DFT results

crystal, symmetry, theory, result
Ba8Ge2AsP, I4/mmm, mBEEF, formation energy -0.8 eV per atom
hexagonal ordered KCd0.5Hg0.5Sb, "P-6m2, hexagonal", PET-MAD-S 1.6 (machine-learned potential), bulk modulus 25 GPa